{"compound": "tetragonal Hf1 O4 Sn1", "space_group": "I4_1/a", "method": "hybrid DFT (HSE06)", "electronic permittivity": 4.36, "refractive index": 2.09, "birefringence": 0.078, "reflectance below the gap": 0.124, "electronic polarisability [Å³ per formula unit]": 8.56}
{"compound": "orthorhombic Na2 S5", "space_group": "Pnma", "method": "r2SCAN + SOC", "undoped Seebeck coefficient (900 K) [μV/K]": -173}
{"compound": "orthorhombic Al1 Rb1 Se2", "space_group": "Fddd", "method": "r2SCAN+rVV10", "rms displacement along one axis at 298 K (Rb) [Å]": 0.182, "rms displacement along one axis at 298 K (Al) [Å]": 0.133, "rms displacement along one axis at 298 K (Se) [Å]": 0.150}
{"compound": "orthorhombic Ba1 Cd2", "space_group": "Imma", "method": "DFT (r2SCAN)", "superconducting gap [meV]": 0.060, "London penetration depth [nm]": 86, "coherence length [nm]": 970, "Sommerfeld coefficient with phonon enhancement [mJ/(K² mol of formula units)]": 6.0, "states of both spins at Fermi level [per eV per atom]": 0.57, "plasma energy [eV]": 2.8}